[r²SCAN] beta-Ga2O3 (C2/m), v_O-v_O, O sites: CN = 3 to Ga, d_avg = 1.91 Å, and CN = 3 to Ga, d_avg = 1.87 Å, M = 0 μB (q = +2), 1 μB (q = +1) (remark: one charge is never the lowest (negative U)): offset ΔQ of the potential energy curve minima for charge states +2 and +1 = 5.29 amu^½ Å, peak atomic displacement for the +2/+1 charge-state pair = 0.56 angstrom
[RPBE//rev-vdW-DF2] reaction WCl5(g) + 9/4 Si2H6(g) → WSi2(s) + 5/2 SiCl2(g) + 27/4 H2(g) (remark: this method missed its lab check, putting depositions too far uphill): electronic energy change of the reaction, ΔE = -0.87 eV, ΔG at 200 °C with each gas at 1 bar = -4.46 eV, ΔG at 300 °C with each gas at 1 bar = -5.13 eV, ΔG at 400 °C with each gas at 1 bar = -5.81 eV